Q: What does GGA-PBEsol give for In3Ga2NAs4 (Cm)?
A: The calculated band gap is 0.00 eV.

Q: What does LDA give for Ir3Fe3Cu2 (Cmmm) (-3.6% biaxial strain in the (001) plane)?
A: The calculated band gap is 0.00 eV.

Q: What does optB88-vdW give for GeSb (R3m)?
A: The calculated band gap is 0.00 eV.

Task: estimate the rSCAN result for LiBSe2 (I-42d) (-1% uniaxial strain along [001]).
Answer: calculated band gap 2.36 eV

Q: What does HSE give for C24H10F24N10Co2 (P-1)?
A: The calculated band gap is 4.23 eV.

Task: estimate the HSE result for ZnAlSbSe (R3m).
Answer: calculated band gap 0.97 eV

Q: What does evGW0@r2SCAN give for Tl4CdHgSi2S8 (P-42m)?
A: The calculated band gap is 2.17 eV.

Task: estimate the MN12-SX result for MgHgZn2Te4 (Amm2).
Answer: calculated band gap 1.34 eV